Calculations on a rhenium-for-zirconium substitution in monoclinic ZrO2 (net spin 1 μB at charge +2 and 2 μB at charge +1) with DD-r2SCAN (remark: the host also self-traps holes; such values missed their lab check) yield an emission width at 0 K (hole capture at charge +1) of 0.52 eV.
With DD-r2SCAN, we obtain for a silver-for-silicon substitution in 4H-SiC (on the hexagonal site of Si, net spin 2 μB at charge +1 and 3 μB at charge 0) (remark: such values missed their lab check) an emission width at 0 K (electron capture at charge +1) of 0.31 eV.